Computed values

Formula, Symmetry, Functional, Energy of formation [eV/atom], experiment
tetragonal Mo5 Nb3, "P4/mmm, tetragonal", DFT-r2SCAN, -0.12, -
SrBiMnFeO6, R3, r2SCAN+U+rVV10, -2.06, -
orthorhombic K1 Lu1 Mg1 Se3, "Cmcm, orthorhombic", HSEsol, -1.70, -
triclinic Ba1 Bi1 Ce1 O6 Sr1, "P-1, triclinic", r2SCAN+rVV10, -2.75, -
YPd2Al, P63/mmc, DFT-r2SCAN, -0.96, -
orthorhombic B3 Be1 Ta1 W3, "Pmm2, orthorhombic", DFT-r2SCAN, -0.50, -
orthorhombic O3 Tb1 V1, "Pnma, orthorhombic", r2SCAN+U, -3.30, -
tetragonal Ag1 As1 Sb2, "P4mm, tetragonal", DFT-r2SCAN, 0.13, -
TmSbO4, P-1, DFT-r2SCAN, -2.68, -
tetragonal La1 N2 Nb1, "P4/nmm, tetragonal", DFT-r2SCAN, -1.26, -
monoclinic Cd3 Li2 O4, "C2/m, monoclinic", DFT-r2SCAN, -1.46, -
rock-salt CrN, Fm-3m, r2SCAN+U, -0.64, "formation enthalpy = -123.5 kJ/mol, or -0.64 eV/atom (fcc, 298 K)"